silicon diffusion along the CSL heterointerface of W(110) and N-terminated TiN(111), 14:13 lattice match, 0.8° rotation, strains of 0.8% and -2.2% in TiN
functional: PBEsol
remark: the same calculation in r2SCAN missed its lab check; an idealized interface
Si_W–V_W pair migration barrier along [1̄11]: 2.87 eV
Si_W–V_W pair migration barrier along [11̄2]: 2.87 eV